Computed values

Q: What does r2SCAN give for interstitial Mo in ferroelectric LiNbO3 (R3c) (remark: the guest may have taken a host atom's site)?
A: The nearest-neighbor Mo-O distance (charge state +6) is 1.82 Å, the nearest-neighbor Mo-O distance (charge state +5) is 1.81 Å, the nearest-neighbor Mo-O distance (charge state +4) is 1.93 Å and the nearest-neighbor Mo-O distance (charge state +3) is 2.06 Å.

Q: What does HSE06 give for molybdenum substituting for aluminum in alpha-aluminium oxide?
A: The nearest-neighbor Mo-O distance (charge state 0) is 2.03 Å, the Δr(Mo) from the lattice site, q = 0 is 0.01 Å, the nearest-neighbor Mo-O distance (charge state -1) is 2.09 Å, the Δr(Mo) from the lattice site, q = -1 is 0.09 Å, the nearest-neighbor Mo-O distance (charge state -2) is 2.11 Å and the Δr(Mo) from the lattice site, q = -2 is 0.05 Å.

Task: estimate the r2SCAN result for molybdenum substituting for titanium in tetragonal perovskite barium titanium oxide (remark: the perfect host is probably unstable at 0 K).
Answer: nearest-neighbor Mo-O distance (charge state +1) 1.88 Å, Δr(Mo) from the lattice site, q = +1 0.07 Å, nearest-neighbor Mo-O distance (charge state -1) 2.06 Å and Δr(Mo) from the lattice site, q = -1 0.12 Å

Task: estimate the HSE06 result for a molybdenum interstitial in α-gallia (remark: the guest may have taken a host atom's site; this charge state isn't settled).
Answer: nearest-neighbor Mo-O distance (charge state +6) 1.75 Å, nearest-neighbor Mo-O distance (charge state +5) 1.79 Å, nearest-neighbor Mo-O distance (charge state +4) 1.89 Å and nearest-neighbor Mo-O distance (charge state +3) 2.04 Å

Task: estimate the HSE06 result for interstitial Mo in rutile TiO2 (P42/mnm) (remark: the guest may have taken a host atom's site; this charge state isn't settled).
Answer: nearest-neighbor Mo-O distance (charge state +5) 1.79 Å

Task: estimate the r2SCAN result for molybdenum substituting for tantalum in B-tantalum(V) oxide.
Answer: nearest-neighbor Mo-O distance (charge state -3) 1.99 Å and Δr(Mo) from the lattice site, q = -3 0.25 Å

Task: estimate the DD-RSH-CAM result for Mo on Ti's site in Pb2ZrTiO6 (R3m).
Answer: nearest-neighbor Mo-O distance (charge state +2) 1.80 Å, Δr(Mo) from the lattice site, q = +2 0.03 Å, nearest-neighbor Mo-O distance (charge state +1) 1.76 Å, Δr(Mo) from the lattice site, q = +1 0.06 Å, nearest-neighbor Mo-O distance (charge state 0) 1.95 Å and Δr(Mo) from the lattice site, q = 0 0.10 Å

Task: estimate the HSE06 result for molybdenum substituting for hafnium in ferroelectric orthorhombic hafnium dioxide.
Answer: nearest-neighbor Mo-O distance (charge state +2) 1.77 Å, Δr(Mo) from the lattice site, q = +2 0.03 Å, nearest-neighbor Mo-O distance (charge state +1) 1.90 Å, Δr(Mo) from the lattice site, q = +1 0.04 Å, nearest-neighbor Mo-O distance (charge state 0) 2.03 Å and Δr(Mo) from the lattice site, q = 0 0.05 Å

Q: What does HSE06 give for molybdenum substituting for dysprosium in Dy₂O₃ (dysprosium(III) oxide) (Ia3̄, cubic) (on the 8a site with 6 O neighbours at a mean 2.28 Å)?
A: The nearest-neighbor Mo-O distance (charge state +3) is 1.93 Å, the Δr(Mo) from the lattice site, q = +3 is 0.00 Å, the nearest-neighbor Mo-O distance (charge state +2) is 1.99 Å, the Δr(Mo) from the lattice site, q = +2 is 0.00 Å, the nearest-neighbor Mo-O distance (charge state +1) is 2.04 Å and the Δr(Mo) from the lattice site, q = +1 is 0.00 Å.

Q: What does DD-RSH-CAM give for a molybdenum interstitial in rhombohedral yttrium oxyfluoride (R3̄m, rhombohedral) (remark: this charge state isn't settled)?
A: The nearest-neighbor Mo-O distance (charge state 0) is 2.26 Å.

Q: What does HSE06 give for molybdenum substituting for zirconium in tetragonal zirconium oxide?
A: The nearest-neighbor Mo-O distance (charge state -1) is 2.09 Å, the Δr(Mo) from the lattice site, q = -1 is 0.00 Å, the nearest-neighbor Mo-O distance (charge state -2) is 2.04 Å and the Δr(Mo) from the lattice site, q = -2 is 0.31 Å.

Task: estimate the HSE06 result for interstitial Mo in ferroelectric LiTaO3 (R3c).
Answer: nearest-neighbor Mo-O distance (charge state 0) 2.15 Å